Calculated properties

r²SCAN-D4//rev-vdW-DF2 predicts that the sublimation of CdBr2 (layered structure, space group R-3m, 1 formula unit per primitive cell) (remark: the same calculation in rev-vdW-DF2 missed its lab check on differences between like compounds; the volume may be wrong, to judge by measurements) has a static energy of sublimation ΔE_sub, phonons and molecular vibrations excluded of 168.6 kJ mol⁻¹, a ΔH_sub(298 K) of 165.1 kJ mol⁻¹ and a D4 contribution to ΔE_sub (static) of 27.7 kJ mol⁻¹. HISS + transition-state theory with a kT/h prefactor predicts that V_O near the interface of amorphous HfO2 deposited on monolayer WS2 (1.6 Å into the amorphous HfO2 from interface 2, total charge +1, reaction: H in the O vacancy → the vacancy + H on a nearby anion) (remark: one path at one site in one model; may include a change elsewhere in the stack; not checked against measurements) has a log10 of the ZPE-corrected forward rate constant in s⁻¹ at 125 °C of -24.7 and a log10 of the ZPE-corrected forward rate constant in s⁻¹ at 400 °C of -9.1. r²SCAN-D4//ωB97X-D3(BJ) gives the gas-phase dissociative electron attachment e⁻ + Pd(OH)(dmap) → Pd(dmap)⁻ (rearranged) + OH (dmap: 1-dimethylamino-2-propoxo) (remark: not checked against measurements) a thermochemical threshold at 0 K of 2.35 eV. PBEsol predicts that the band of the Hf-O stretch of OH bonded to Hf (mixed with the motion of the slab's own bonds; the lower in wavenumber of 2 such; one mode per cell) at the reacting site after the step O-H* + O-Hf(OH)3* → (O)2Hf(OH)2* + H2O (earlier: HfCl4 binds at O-H and loses Cl as HCl, then H2O replaces the grafted group's Cl with OH, releasing HCl (three times)) on amorphous SiO2 with 4.1 OH per nm² (1.5 nm² cell) (remark: not checked against measurements; one small patch, and a learned potential made the glass; the product may have lower forms; less sure, as it couples to atoms that were held) has an I_IR per cell (E ⊥ surface) of 6.8 km/mol. HSE06 predicts that defect complex V_O + 2 H near the heterointerface of an amorphous Al2O3 film on amorphous SiO2 (5.2 Å deep in a-Al2O3, measured from interface 1) (remark: one site in one model; one charge is only metastable; the passivant doesn't stay bonded at the defect; includes a wider rearrangement of the stack; this method missed its lab check) has a (+2/+1) charge transition level above the VBM of amorphous Al2O3 of 6.86 eV. transition-state theory on rev-vdW-DF2//r²SCAN+rVV10 gives the etch step (*Ge)SiHCl2 + HCl(g) → *GeH + SiHCl3(g) (HCl breaking the last Si-Ge back bond) on slab of Ge(111) whose top-layer atoms are each capped with one H (A_cell = 1.25 nm²) (remark: r2SCAN+rVV10 missed its lab check on barriers) a log10 of the elementary-step rate per free surface site in s⁻¹ from the gas at p = 1 Torr and T = 25 °C of -17.4, a log10 of the elementary-step rate per free surface site in s⁻¹ from the gas at p = 1 Torr and T = 250 °C of -8.8, a log10 of the elementary-step rate per free surface site in s⁻¹ from the gas at p = 1 Torr and T = 600 °C of -4.0, a log₁₀ of the surface reaction rate constant k (s⁻¹) from the adsorbed state at 25 °C of -12.2 and a log₁₀ of the surface reaction rate constant k (s⁻¹) from the adsorbed state at 250 °C of -2.4. binary-encounter-Bethe (BEB) theory on G0W0 levels//ωB97X-D3(BJ) gives gaseous CoOF2 (name: difluorooxocobalt) (remark: not checked against measurements) a total electron-impact ionization cross section at the peak of 7.01 Å² and an incident electron energy at maximum ionization cross section of 122 eV. r²SCAN predicts that Fe on Au's site in AuAl2 (space group Fm-3m) has a Fe Bader charge of -3.71 e, a local magnetic moment on Fe of 1.84 μ_B, a relaxation volume of -4.9 Å³ and a minimum Fe-Al distance of 2.49 Å. r²SCAN-D4/SMD//B3LYP-D4 predicts that the aqueous oxidation of the Si-Si bond of SiH-Si at a corner of a ten-atom cage cut from silicon and capped with H, as on a (111) face (a cluster model of silicon) by peracetic acid with HF (3 extra waters included explicitly, relative to the preassociated etchant at 1 M, multistep oxidation path) (remark: this method missed its lab check) has an activation free energy at 25 °C (largest rise from the reactants or any earlier minimum) of 99.7 kJ mol⁻¹ and a per-bond log10 TST rate (rate in s⁻¹) for 1 M preassociated etchant at T = 25 °C of -4.7. CCSD(T)//ωB97X-D3(BJ) predicts that gaseous NbCl5(AsH3) (name: (arsine)pentachloroniobium) (remark: not checked against measurements) has a vertical ionization energy of 10.32 eV, a vertical EA of 2.67 eV, an AEA of 3.06 eV and a vertical detachment energy (VDE) of the anion of 3.28 eV. rev-vdW-DF2 gives interstitial N in the Nb(110) subsurface (1.6 nitrogen atoms per nm², in the most stable of the sites lying 2.15 to 4.3 Å under the surface) a Δr_max (host atoms) of 0.48 Å and an E_strain(host) of 0.94 eV. ωB97M-V/SMD//B3LYP-D4 gives the second reaction intermediate of aqueous-phase cleavage of SiHF2-SiH3, a silicon cluster model, at the Si-Si bond by the NH2O⁻ anion (3 further explicit waters, etchant at 1 mol/L, associative path; at this point: adduct) a Si-Si Wiberg bond order (bond to the leaving group) of 0.82, a net atomic charge of the silicon centre from intrinsic atomic orbitals of 1.32 e and an IAO charge on the leaving Si of 0.22 e.